## In4TeSe2S, sheet
MACE-MPA-0 (machine-learned potential) results
E$_{mix}$ (reference: In$_{4}$Se$_{3}$S and In$_{4}$Te$_{3}$S sheets of the same type): 3.392 meV per atom